Crystal & System & Functional & Remark & Result \\
\hline
W(110) (clean surface) & reaction C4H9S* + NH3 → BuSH + NH2* at a full inhibitor layer of butanethiol (bound by BuSH → C4H9S* + ½ H2; 6.1 per nm²), A = 1.48 nm², P = 10 Pa & transition-state theory on rev-vdW-DF2//r2SCAN+rVV10 & r2SCAN+rVV10 missed its lab check on layers' densities and losses & log10 of the reverse rate constant in s⁻¹ (250 °C) 7.3; Arrhenius activation energy of desorption of the gaseous product (250 °C) 0.92 eV; log10 of the rate constant of desorption of the gaseous product in s⁻¹ (250 °C) 9.7; log10 of the reaction probability per collision (250 °C) -15.4 \\
TiN(100) (clean surface) & reaction [C4H9S]* + AlHMe2 → Me* + [C4H9S]AlHMe (AlHMe2 = hydridodimethylaluminium) at a full inhibitor layer of butanethiol (bound by BuSH → C4H9S* + ½ H2; 5.6 per nm²), 1.78 nm² surface unit cell & rev-vdW-DF2//r2SCAN+rVV10 & not checked against measurements; in the adsorbed product the ligand only bridges to the surface; other bonds change too; the reference layer relaxed to a lower form & reaction energy (from the separated reactants to the adsorbed products) 0.35 eV \\
bare Ru(0001) & HfCl4 adsorbed on a full inhibitor layer of octylphosphonic acid (bound by OctPO3H2 → PC8H18O3* + ½ H2; 5.7 per nm²), 1.57 nm² cell & r2SCAN+rVV10 & not checked against measurements; includes a rearrangement of the surface & molecular adsorption energy (negative if bound) -0.42 eV \\
a-SiO$_2$ (4.1 OH/nm²) & reaction O-[C3H9Si]* + Ni(dmap)2 → O-Ni(dmap)* + [C3H9Si]dmap (Ni(dmap)2 = bis(1-dimethylamino-2-propoxo)nickel) at a full inhibitor layer of (dimethylamino)trimethylsilane (bound by SiMe3(NMe2) + H* → SiC3H9* + C2H7N; 2.8 per nm²), A = 1.45 nm², P = 10 Pa & transition-state theory on optB88-vdW//r2SCAN+rVV10 & not checked against measurements; a higher saddle may lie on the way; one patch of a glass that a learned potential made; the slab has a lower form; with estimated vibrations & log10 of the reverse rate constant in s⁻¹ (250 °C) 5.9; log10 of the reaction probability per collision (250 °C) -27.9 \\
hydroxylated hexagonal La2O3(0001), with 10.0 OH per nm² & reaction O-H* + Hf(NMe2)4 → O-Hf(NMe2)3* + HNMe2 (Hf(NMe2)4 = tetrakis(dimethylamido)hafnium), 1.20 nm² cell & ωB97M-V//r2SCAN+rVV10 & r2SCAN+rVV10 missed its lab check on barriers; a lower path may exist; includes a rearrangement of the surface; other bonds change too; the slab has a lower form; the surface has many forms, and lower ones may exist & activation barrier (from the adsorbed state) 0.50 eV \\
a-Al$_2$O$_3$ (7.2 OH/nm²) & reaction O-H* + MoO2(acac)2 → O-MoO2(acac)* + Hacac (MoO2(acac)2 = bis(acetylacetonato)dioxomolybdenum) at a full inhibitor layer of acetic acid (bound by AcOH + OH* → C2H3O2* + H2O; 5.4 per nm²), A = 1.11 nm², P = 10 Pa & transition-state theory on rev-vdW-DF2//r2SCAN+rVV10 & not checked against measurements; crowded by its periodic images; one patch of a glass that a learned potential made; the inhibitors move aside, over an unknown barrier; the reference layer relaxed to a lower form; the slab has a lower form; with estimated vibrations & Arrhenius activation energy of the reaction from the adsorbed state (250 °C) 2.72 eV; log10 of the rate constant of the reaction from the adsorbed state in s⁻¹ (250 °C) -16.1 \\
a-HfO$_2$ (6.7 OH/nm²) & reaction O-[C3H9Si]* + ZrCp(NMe2)3 → O-Zr(C5H5)(NMe2)2* + [C3H9Si]NMe2 (ZrCp(NMe2)3 = (cyclopentadienyl)tris(dimethylamido)zirconium) at a full inhibitor layer of (dimethylamino)trimethylsilane (bound by SiMe3(NMe2) + H* → SiC3H9* + C2H7N; 2.5 per nm²), less one molecule per cell,, A = 1.19 nm², P = 10 Pa & transition-state theory on ωB97M-V//r2SCAN+rVV10 & not checked against measurements; from a constrained structure, not a true saddle; one patch of a glass that a learned potential made; with estimated vibrations & log10 of the net rate per site in s⁻¹, ignoring competing reactions (150 °C) -11.9; log10 of the net rate per site in s⁻¹, ignoring competing reactions (250 °C) -10.8; log10 of the net rate per site in s⁻¹, ignoring competing reactions (350 °C) -10.0 \\
Cu(111) (clean surface) & reaction Ru(EtCp)2 → Ru(EtCp)* + EtCp* (Ru(EtCp)2 = bis(ethylcyclopentadienyl)ruthenium) at a full inhibitor layer of butanoic acid (bound by nPrCOOH → C4H7O2* + ½ H2; 6.1 per nm²), less one molecule per cell,, A = 1.48 nm², P = 10 Pa & transition-state theory on r2SCAN+rVV10 & not checked against measurements; a surface atom is drawn up, over an unknown barrier; from a constrained structure, not a true saddle; the inhibitors move aside, over an unknown barrier; with estimated vibrations & log10 of the prefactor of the reaction from the adsorbed state in s⁻¹ (250 °C) 13.9; log10 of the rate constant of the reaction from the adsorbed state in s⁻¹ (250 °C) -29.8 \\
Pt(111) (clean surface) & reaction HfCp(NMe2)3 → Hf(NMe2)3* + C5H5* (HfCp(NMe2)3 = (cyclopentadienyl)tris(dimethylamido)hafnium), 1.07 nm² surface unit cell & optB88-vdW//r2SCAN+rVV10 & r2SCAN+rVV10 missed its lab check on barriers; a lower path may exist; crowded by its periodic images; its electronic state is in doubt & activation barrier (from the adsorbed state) 1.12 eV; transition-state energy (relative to the separated reactants) -1.58 eV \\
Si$_{0.5}$Ge$_{0.5}$(100) with Si–Ge dimers each carrying OH on the Si and H on the Ge, the OH alternating sides along the row & MoCl5 adsorbed, 1.22 nm² surface unit cell & optB88-vdW//r2SCAN+rVV10 & not checked against measurements; one random arrangement of the alloy & molecular adsorption energy (negative if bound) -1.69 eV \\
Mo(110) (clean surface) & reaction MoF6 → MoF5* + F* at a full inhibitor layer of acetylacetone (enol) (bound by Hacac → C5H7O2* + ½ H2; 3.3 per nm²), 1.54 nm² surface unit cell & optB88-vdW//r2SCAN+rVV10 & not checked against measurements; the adsorbed precursor is ionized, so this holds only at about one per cell & activation barrier (from the adsorbed state) 1.80 eV \\
amorphous MoO3 with 4.1 OH per nm² (a model of molybdenum's native oxide), carrying the product of O-H* + MoCl5 → O-MoCl4* + HCl (with that O pulled off the surface) & reaction MoOCl4* + H2 → MoHCl4(OH)*, 1.46 nm² cell, gas at 10 Pa & transition-state theory on r2SCAN+rVV10 & not checked against measurements; from a constrained structure, not a true saddle; one patch of a glass that a learned potential made; the precursor's own reaction is doubtful; the product can fall back, so it assumes a further step that takes 1 s; with estimated vibrations & log10 of the net rate per site in s⁻¹, ignoring competing reactions (150 °C) -21.7; log10 of the net rate per site in s⁻¹, ignoring competing reactions (250 °C) -18.8; log10 of the net rate per site in s⁻¹, ignoring competing reactions (350 °C) -17.4; log10 of the net rate per site in s⁻¹, ignoring competing reactions (450 °C) -16.4 \\